Calculated properties

| Compound | Symmetry | Method | Shear modulus [GPa] | Young's modulus [GPa] |
|---|---|---|---|---|
| La2GeSi2 | Cmcm | r2SCAN | 39 | 99 |
| Si$_{3}$As$_{4}$ | I-42m, tetragonal | r²SCAN+rVV10 | 45 | 109 |